DFT results

clean Si(001)-2×1 with its outermost two layers replaced by Ge, reaction SiH2Cl2(g) → SiH2Cl* + Cl* (dissociative adsorption; the two halves go to facing atoms of two dimer rows) at whichever two nearby dimer atoms give the lowest path (bare Ge and bare Ge), 2.36 nm² cell | r2SCAN+rVV10 | new Si-Ge bond length in the product 2.37 Å | new Cl-Ge bond length in the product 2.24 Å
clean Ge(001)-2×1, reaction SiH3CH3(g) → SiH2CH3* + H* (dissociative adsorption; SiH2CH3 goes to the Ge atom and H to the B atom) at the two atoms of one dimer (bare Ge and bare B), 2.56 nm² cell | r2SCAN+rVV10 | new Si-Ge bond length in the product 2.38 Å | new H-B bond length in the product 1.20 Å
Cl-passivated Ge(001)-(2×1), reaction SiCl2(g) + Cl* → SiCl3* (insertion in a surface bond) at a surface Ge atom, 2.56 nm² cell | r2SCAN+rVV10 | new Si-Ge bond length in the product 2.39 Å | new Si-Cl bond length in the product 2.04 Å
clean Si0.75Ge0.25(001)-(2×1) at the in-plane lattice constant of Si (−1.0% strain), reaction SiH3CH3(g) → SiH2CH3* + H* (dissociative adsorption) at the two atoms of one dimer (bare Ge and bare Ge), 2.36 nm² cell | r2SCAN+rVV10 (remark: one random arrangement of the alloy) | new Si-Ge bond length in the product 2.38 Å | new H-Ge bond length in the product 1.54 Å